DFT-r2SCAN predicts that a Zn atom (bonded to 4 O; 3.37 Å from the defect) at interstitial H (charge -1; as a hydroxyl; nearest metals Ga at 2.4 Å, Ga at 2.5 Å, In at 2.6 Å, Zn at 3.0 Å and In at 3.1 Å) in amorphous In-Ga-Zn-O (In:Ga:Zn = 5:1:3) (remark: not checked against measurements; a learned potential made the glass; it may ionize in a larger cell; metals trap two of the electrons, and in HSE06 such forms are almost never as stable as charge +1; includes a lasting rearrangement of the glass; without the cell's charged background, about 0.2 eV higher per unit of positive charge; with the core hole its sign may differ) has an initial-state Zn 1s core-level binding energy shift relative to the Zn average in the defect-free film of 0.34 eV and an initial-state ΔBE(Zn 1s) vs. the same atom without the defect of 0.30 eV.